Simulation summary

ωB97X-D3(BJ) predicts that gaseous InBr3(CO)⁻ (doublet, in loosely held pieces, anion of: tribromo(carbonyl)indium) has a net atomic charge of indium in the Hirshfeld scheme of 0.21 e, a lowest Br Hirshfeld atomic charge of -0.40 e, a Hirshfeld charge of the most positive bromine atom of -0.38 e, a Hirshfeld ρ_s(In) of 0.63 and a Hirshfeld spin population per Br atom of 0.12.

ωB97X-D3(BJ) gives gaseous InMe2(SH)⁺ (doublet, cation of: dimethyl(sulfanyl)indium) a net atomic charge of indium in the Hirshfeld scheme of 0.76 e, a Hirshfeld group charge of each methyl ligand of -0.04 e, a net charge on the sulfhydryl group from Hirshfeld population analysis of 0.32 e, a Hirshfeld ρ_s(In) of 0.02, a Hirshfeld N_α − N_β for each methyl ligand of 0.01 and a Hirshfeld spin population on the sulfanyl ligand of 0.96.